Computed values

gaseous WF3(NH2) (name: amidotrifluorotungsten) was studied in r²SCAN-D4//ωB97X-D3(BJ), where its electronic energy of the triplet relative to the singlet equals 0.22 eV.
Cl at the coincidence heterointerface of Rh(111) on Si-terminated 3C-SiC(111) (most stable interstitial site, 0.75 nm² per solute atom, 4:3 coincidence of surface unit cells, 30° in-plane rotation, strain in SiC of 0.7% and 0.7%) was studied in r2SCAN meta-GGA (remark: not checked against measurements; an idealized interface, with no sites tried inside the SiC), where its segregation energy from a substitutional site in bulk Rh (negative if bound) equals 0.83 eV.